DFT results

Hf3Ir [I-42m] | r2SCAN, from the Fermi surface | mean free-carrier plasma frequency ω_pl 1.75 eV
Ir2Ni4Lu3B3 [C222] | r2SCAN, from the Fermi surface | mean free-carrier plasma frequency ω_pl 1.97 eV
Ge2P2S6 [P-1] | r2SCAN+rVV10 | total magnetic moment per atom 0.0 μ_B/atom
Al3In2K2F13 [P-1] | the Bethe-Salpeter equation (on r2SCAN's bands) | E_b^BSE (lowest singlet exciton) 1.055 eV | first bright exciton energy above S_1 0.000 meV | splitting between the lowest singlet and the first non-dark singlet 0.000 meV | total oscillator strength per unit volume of the lowest-energy bright exciton 3.01 per nm³ | oscillator strength f of the lowest-energy bright exciton, maximized over light polarization 9.0 per nm³ | singlet–triplet energy gap ΔE_ST 537.4 meV
Na3Au [P63/mcm] | r2SCAN meta-GGA | solar absorptance of a flat surface 21 % | −Re(ε)/Im(ε) at a wavelength of 555 nm 2.58 | reflectance at 555 nm 79 % | visible light transmittance of a film 10 nm thick 66 % | difference in reflectivity between polarization directions at a wavelength of 555 nm 24 points
lead magnesium tungstate (Pb2MgWO6) [R3] | HSE06 hybrid DFT | calculated smallest direct gap 4.07 eV
hexagonal lithium peroxide [P63/mmc] | r2SCAN meta-GGA | total magnetic moment per atom 0.0 μ_B/atom
SrMg2Sb2 [P-3m1] | r2SCAN+rVV10 | highest zone-centre vibrational wavenumber excluding the longitudinal-optical (LO) shift 246 cm-1 | position of the strongest Raman peak 78 cm-1 | differential Raman cross-section per unit volume of the most intense peak above 50 cm⁻¹ 1223.4 10⁻⁹ per cm and steradian | differential Raman cross-section per unit volume summed over all non-LO lines above 50 cm⁻¹ 2569.3 10⁻⁹ per cm and steradian | area of the dominant Raman line normalised to that of the whole spectrum 48 %
rubidium uranate (Rb2UO4) [I4/mmm], temperature: 300 | Boltzmann equation in r2SCAN | isotropic average of the lattice thermal conductivity tensor at 300 K (Boltzmann transport, r2SCAN meta-GGA) 3.48 W/m-K
NiZn3 [Fm-3m] | r2SCAN meta-GGA | ρ 8.41 g/cm3 | cohesive energy 2.40 eV per atom | DOS at the Fermi level 0.31 per eV per atom
joséite-A (Bi4TeS2) | rev-vdW-DF2 | heat of formation -0.2 eV per atom
Ba2OsC2 [P-3m1] | DFT (PBE) | heat of formation 0.0 eV per atom